crystal & symmetry & functional & electrons per atom (filled shells, K 3p) & band centre from the valence band top (filled shells, K 3p) [eV] & electrons per atom (filled shells, N 2p) & band centre from the valence band top (filled shells, N 2p) [eV] & electrons per atom (filled shells, O 2p) & band centre from the valence band top (filled shells, O 2p) [eV] \\
\hline
KNO & No. 12 & r2SCAN & 6.0 & -12.94 & 2.9 & -5.02 & 4.7 & -3.11 \\